Calculated properties

the reaction Ni(CH3C(O)CHC(CH2)O)* → Ni* + CH3C(O)CHC(CH2)O* on Si-terminated NiSi2(111) / optB88-vdW//rev-vdW-DF2 (remark: this method puts whole depositions too far uphill) / ΔE_r (each adsorbed species calculated separately): 0.18 eV
amorphous Ta2O5 network, reaction Ta-O + HF → Ta-F + H-O of one molecule with one Ta-O bond, at one 2.01 Å bond picked for a low transition state, with the attacked Ta bonded to 5 O, and the leaving O to 3 Ta at angles of 100° and 141° to the bond / r2SCAN on r2SCAN+rVV10 geometries (remark: the same calculation in r2SCAN+rVV10 missed its lab check on reaction energies; a learned potential made the glass; the search is unsure in glasses with a metal; the attacked bond doesn't fully break) / reaction energy relative to the gas-phase molecule and the pristine glass (negative = exothermic): -0.48 eV
the reaction CHOH* → HCO* + H* on Ru(10-15) / rev-vdW-DF2 (remark: not checked against measurements) / ΔE_r (each adsorbed species calculated separately): -0.85 eV
amorphous HfSiO4 network, reaction Hf-O + NH3 → Hf-NH2 + H-O of one molecule with one Hf-O bond, at one 1.93 Å bond picked for a low transition state, with the attacked Hf bonded to 6 O, and the leaving O to 2 Hf at an angle of 144° to the bond / PBE0-D3(BJ) on r2SCAN+rVV10 geometries (remark: the same calculation in r2SCAN+rVV10 missed its lab check on reaction energies; a learned potential made the glass; other bonds change too; the search is unsure in glasses with a metal; the attacked bond doesn't fully break) / reaction energy relative to the gas-phase molecule and the pristine glass (negative = exothermic): -0.92 eV
fluorinated α-Al2O3(0001), with 15.3 F per nm², ligand transfer F* + Zn(CH3)2 → CH3* + ZnF(CH3), which hands CH3 to a top Al atom (originally bonded to 3 O and 3 F), 1.37 nm² cell / rev-vdW-DF2//r2SCAN+rVV10 (remark: not checked against measurements; a surface atom is also pulled from its site; the product has a lower form) / net reaction energy including product desorption, relative to the separated reactants: 2.74 eV / desorption energy (E_des) of the gas-phase product: 1.60 eV
fluorinated β-Ga2O3(010), with 11.6 F per nm², ligand transfer F* + NbCl5 → Cl* + NbFCl4, which hands Cl to a top Ga atom (originally bonded to 3 F and 2 O), 1.37 nm² cell / RPBE//r2SCAN+rVV10 (remark: not checked against measurements; the ligand ends on another atom; the surface is metastable, as it has a lower form) / net reaction energy including product desorption, relative to the separated reactants: -0.47 eV / desorption energy (E_des) of the gas-phase product: -0.83 eV
amorphous HfO2 with 6.7 OH per nm², reaction HfCl4 → HfCl3* + Cl* at a full inhibitor layer of (dimethylamino)trimethylsilane (bound by SiMe3(NMe2) + H* → SiC3H9* + C2H7N; 2.5 per nm²), less one molecule per cell,, 1.19 nm² cell / ωB97M-V//r2SCAN+rVV10 (remark: not checked against measurements; in the adsorbed product the ligand only bridges to the surface; one patch of a glass that a learned potential made) / reaction energy before product desorption, relative to the separated reactants: -2.42 eV
H2* → 2 H* on O-precovered Mo(110) (10.7 O/nm²), 1.12 nm² cell / RPBE//rev-vdW-DF2 (remark: not checked against measurements; the layer rearranges into a lower form than its reference; the layer has a lower arrangement that the search missed) / ΔE_r (each adsorbed species calculated separately): -0.63 eV